Calculated properties

monoclinic KAgSb2S4 (C2); PBEsol; calculated smallest direct gap 0.679 eV
wurtzite beryllium oxide (P6_3mc), (10-10) facet, 9.3 Å thick film; PBEsol; calculated energy gap 5.73 eV [observed: bulk BeO (P63mc): band gap = 10.6 eV]
GeBrI (P3m1), sheet, 1 layer; LDA (remark: doubtful); valence band maximum below the vacuum level 6.14 eV
orthorhombic perovskite magnesium metagermanate, (100) facet, 10.3 Å thick film; PBEsol+D3(BJ) (remark: doubtful: it includes the strain energy of another functional's geometry); surface formation energy 1.98 J m⁻²